hafnium carbide (space group Fm3̄m), vacancy-mediated migration of Mn, on the C sublattice, in a pair with one C vacancy; RPBE on r²SCAN geometries (remark: the same calculation in r2SCAN missed its lab check); activation energy of diffusion at a fixed vacancy concentration 2.05 eV
SnO₂(110) (rutile), hydroxylated, with 4.7 terminal OH/nm² and 4.7 bridging OH/nm², Ga atom (in C2H6GaO; bonded to O and C, and to 2 O of the surface) of the adsorbed product of the step O-GaEt2* + H2O → O-GaEt(OH)* + C2H6 (earlier: GaEt3 binds at O-H and loses Et as C2H6), coverage 0.78 × 10¹⁴ cm⁻²; PBEsol ΔSCF on r²SCAN+rVV10 geometries (remark: not checked against measurements; the product may have lower forms); Ga 2p3/2 chemical shift relative to Ga bonded to 3 C in gaseous triethylgallium -0.17 eV
diamond cubic Si (space group Fd-3m), Bi on Si's site next to Ga on Si's site, in its lowest form at each charge; DD-r²SCAN; lowest eigenvalue of the elastic dipole tensor in charge state 0 (positive for lattice expansion) 10.7 eV; P2 (q = 0), elastic dipole tensor eigenvalue with P1 ≤ P2 ≤ P3 (positive for expansion) 11.0 eV; elastic dipole tensor, max. principal value (q = 0, > 0 for expansion) 11.0 eV
clean (110) surface of molybdenum, band of the antisymmetric deformation of CH3 bonded to three Mo (the higher in wavenumber of 2 such; one mode per cell) at the reacting site before the step Me* → CH2* + H* (earlier: Me is adsorbed alone), simulation cell of 1.1 nm²; rev-vdW-DF2 (remark: not checked against measurements); infrared intensity per cell for polarization perpendicular to the surface 0.0 km/mol
amorphous In-Ga oxide (In:Ga = 1:2), O atom (bonded to 1 In and 2 Ga; 2.79 Å from the defect) at interstitial H (charge -1; as a hydroxyl; nearest metals Ga at 2.3 Å, Ga at 2.4 Å, Ga at 2.6 Å, Ga at 3.0 Å and In at 3.3 Å); r2SCAN meta-GGA (remark: not checked against measurements; a learned potential made the glass; metals trap two of the electrons, and in HSE06 such forms are almost never as stable as charge +1; without the cell's charged background, about 0.2 eV higher per unit of positive charge; with the core hole its sign may differ); initial-state contribution to the O 1s binding energy shift from the average over O atoms in the defect-free film -0.19 eV; O 1s binding energy shift without final-state effects, relative to the same atom in the absence of the defect -0.15 eV
amorphous Al₂O₃ with 7.2 OH/nm², band of the symmetric Al-O stretch of OH bonded to two Al (one mode per cell), simulation cell of 1.1 nm²; DFT (PBEsol) (remark: such values missed their lab check in r2SCAN+rVV10; one small patch, and a learned potential made the glass; less sure, as it couples to atoms that were held); harmonic frequency 620 cm-1
wurtzite GaN (space group P63mc), Fe on Ga's site next to interstitial H, in its lowest form at each charge; r2SCAN meta-GGA (remark: not checked against measurements); lowest principal value of the defect elastic dipole, q = +1, Fermi energy at the valence-band maximum (expansion positive) 6.6 eV; intermediate principal value of the elastic dipole tensor (positive = expansive) for charge state +1, Fermi level at the VBM 10.0 eV; largest eigenvalue of the defect force-dipole tensor at charge +1, with the Fermi level at the valence band edge (positive when the defect expands the lattice) 10.0 eV
H interstitial close to the Ge(001)/HfO₂ interface, 0.2 Å into the amorphous HfO2 from interface 1, the upper (001) face of Ge against HfO2, bonded to 1 O at charge +1, bonded to 1 O at charge -1; TASK (remark: one site in one model; includes a wider rearrangement of the stack; the H stays a proton, with its electrons on the stack's own atoms; its depth differs with its charge; the same calculation in HSE06 missed its lab check); effective correlation energy U_eff at charge state 0 -0.63 eV
α-cristobalite SiO2(101) with 4.9 single silanols per nm², band of the antisymmetric Hf-O stretch of OH bonded to Hf (mixed with the bend of OH bonded to Hf; one mode per cell) at the reacting site before the step O-Hf(C5H5)(OH)2* + H2O → O-Hf(OH)3* + CpH (earlier: HfCp(NMe2)3 binds at O-H and loses NMe2 as HNMe2, then H2O replaces the grafted group's NMe2 with OH, releasing HNMe2 (twice)), 1.6 nm² cell; DFT (PBEsol) (remark: not checked against measurements; rough, from few k-points); in-plane infrared intensity Ix + Iy per cell 73 km/mol
a single Cu adatom on Al(111) with Sn in a quarter of its top layer; transition-state theory on PBEsol with r²SCAN+rVV10's prefactor (remark: not checked against measurements; the adatom is metastable, as it's lower once it enters or rearranges the surface; the added element's arrangement is assumed); rate constant k_hop(25 °C) per path, easiest direction 190 s⁻¹; rate constant k_hop(100 °C) per path, easiest direction 22000 s⁻¹; rate constant k_hop(250 °C) per path, easiest direction 5.1e+06 s⁻¹; rate constant k_hop(400 °C) per path, easiest direction 1e+08 s⁻¹
a-InGaZnO₄ at a low density of 5.53 g/cm³, In atom (bonded to 6 O; 3.41 Å from the defect) at an O vacancy with one H 2.7 Å away (charge -1; as H on metal; the missing O was bonded to 1 Ga and 2 Zn; the metals nearest to the vacant site are Ga at 1.4 Å, Zn at 1.8 Å, Ga at 2.9 Å, Zn at 3.4 Å and Ga at 3.7 Å); LAK on r²SCAN geometries (remark: such values missed their lab check, which had only other elements; a learned potential made the glass; metals trap two of the electrons, and in HSE06 such forms are almost never as stable as charge +1); C_Q (e²qQ/h) of ¹¹⁵In 137 MHz
CH₃CH₂CHC adsorbed on the Si-terminated HfSi(210) surface (b < c < a); RPBE//rev-vdW-DF2 (remark: the same calculation in rev-vdW-DF2 missed its lab check); formation energy referenced to gas-phase CH₄ and H₂ 4.39 eV